Computed values

Formula  Symmetry  System  Theory  Height of the lowest empty d state above the conduction band bottom from one-shot GW on top of HSE06 [eV]
CdMnO2  C2/m  start: HSE06  spin-polarised G0W0@HSE06  4.68